1. α-cristobalite SiO2(101) at a surface fluorine density of 4.9 nm⁻², ligand transfer F* + SOCl2 → Cl* + SOFCl, which hands Cl to a top Si atom (originally bonded to 3 O and 1 F), A = 1.63 nm² per surface cell: ωB97M-V//r²SCAN+rVV10 with a CCSD(T) cluster correction (remark: not checked against measurements) reactant adsorption energy before reaction (negative means binding) -0.34 eV, energy of reaction between the separated reactants and the separated products 0.50 eV, reaction energy before product desorption, relative to the separated reactants 0.31 eV, ΔE_des of the gaseous product 0.19 eV